DFT results

[r2SCAN with HSE06 band edges] CN4Si2 (space group Aea2), In on the C site (remark: further charges may be stable): ε(0/1-) − Ev = 2.33 eV, Ec − ε(0/1-) = 3.44 eV
[r²SCAN] InNi4Y (space group F-43m), (100) face, terminated by Y over 2 Ni: work function Φ = 2.8 eV
[r²SCAN] Ga2O4Sr (space group Ama2), (100) face, terminated by GaO over O, from the bulk band edges: electron affinity = 4.8 eV
[r2SCAN with HSE06 band edges] BCu2GaS4 (space group I-4), Ga vacancy, in the growth that favours it most (remark: further charges may be stable): charge-state +1 formation energy (EF at the VB maximum) = 2.63 eV, charge-state -3 formation energy (EF at the VB maximum) = 5.31 eV
[HSE06] Cs2F6MnNa (space group C2/m), (001) face, terminated by a half layer of Na over Cs, from the bulk band edges: electron affinity = 2.0 eV
[HSE06] alpha-quartz O2Si (space group P3221), Hf on the Si site paired with S on the O site (remark: Hf_Si–S_O(+3) may not be converged): total magnetization for charge state q = +3 = 1 μ_B
[r²SCAN] AsEuNaS4 (space group Ama2), (110) face, terminated by S over S and S, from the bulk band edges: ionization energy = 4.6 eV
[r2SCAN+rVV10] Sn4Te5 (space group P-3m1), (01-11) surface, ending in Te over Sn, Sn, Te, Te and Te: surface formation energy = 0.5 J m⁻²
[r²SCAN] arsenopyrite-type RuSbTe, (010) face, terminated by SbTe over 2 Ru: shift of the outer Te atoms toward the vacuum, relative to the slab midplane = 0.07 Å, shift of the outer Sb atoms toward the vacuum, relative to the slab midplane = -0.04 Å
[HSE06] wolframite InNbO4, (010) face, terminated by 2 O over In, from the bulk band edges: electron affinity = 3.1 eV
[r2SCAN with HSE06 band edges] Ni3S8Ta2 (space group Pbam), Ni antisite on the Ta site: ε(1+/0) − Ev = 0.29 eV, Ec − ε(1+/0) = 0.80 eV, ε(0/1-) − Ev = 0.93 eV, Ec − ε(0/1-) = 0.16 eV
[r²SCAN] In4LaPd (space group Cmcm), neutral In vacancy, site 4c at 0 0.57 0.25, In-rich: E_f (unrelaxed) = 1.16 eV, change in net magnetic moment = 0.0 μ_B
[r2SCAN with HSE06 band edges] O7Si2Y2 (space group P21/m), interstitial H atom, in the growth that favours it most: formation energy ΔEf with the Fermi level at the center of the bandgap = 1.42 eV
[DD-RSH-CAM] MgO2 (space group Pa-3), C on O's site: ε(2+/1+) − Ev = 1.93 eV, Ec − ε(2+/1+) = 7.35 eV
[HSE06] Cu2O (space group Pn-3m), Cl on the O site paired with Mg on the Cu site (remark: Cl_O–Mg_Cu can rearrange into a lower defect): association energy (energy released on pairing) for p-type limit, EF = Ev = -0.19 eV
[r2SCAN+rVV10 with HSE06 band edges] Cl2NbSe2 (space group P-1), Se vacancy, site 2i at 0.27 0.45 0.15, in the growth that favours it most (remark: further charges may be stable): formation energy ΔEf with the Fermi level at the center of the bandgap = 0.26 eV